First-principles data

crystal  space group  theory  remark  theoretical band gap [eV]
Dy₃SbO₃  C2/m  r²SCANh  4f levels left out  1.11